Computed values

orthorhombic LaMgCo2 [#51] | GGA-PBEsol | bulk modulus B_0: 67 GPa
hexagonal V6Mo3C8 [#193] | r2SCAN meta-GGA | bulk modulus B_0: 289 GPa
rhombohedral Co2B6O9F3(NO3) [#148] | r²SCAN+U+rVV10 | bulk modulus B_0: 88 GPa
tetragonal TaMn2Fe6 [#141] | r2SCAN meta-GGA | bulk modulus B_0: 173 GPa
tetragonal Mn2RuSn [#119] | r2SCAN meta-GGA | bulk modulus B_0: 135 GPa
U2ReIr3 [P63/mmc] | r2SCAN meta-GGA | bulk modulus B_0: 224 GPa
tetragonal MnCrNbO6 [#102] | r²SCAN+U | bulk modulus B_0: 231 GPa